Calculated properties

clean Mo(110) surface, band of the symmetric Mo-C stretch of CH3 bonded to three Mo (one mode per cell) at the reacting site after the step AlMe3 → AlMe2* + Me*, 1.1 nm² supercell | PBEsol (remark: the product may have lower forms) | mean bond length ⟨r⟩ of the stretching bonds 2.303 Å
α-cristobalite SiO₂(101) surface with 4.9 single silanol groups per nm², band of the Si-O stretch of OH bonded to Si (mixed with the bend of OH bonded to Si; motion of the slab's own bonds; 6 modes per cell) at the reacting site before the step O-H* + SiMe3(OMe) → O-SiMe2(OMe)* + CH4, 1.6 nm² supercell | r2SCAN+rVV10 | mean bond length ⟨r⟩ of the stretching bonds 1.630 Å | Cartesian force constant of the bonded pair projected onto the bond axis 26.3 eV/Å² | relative contribution of the named vibration to the band 54 %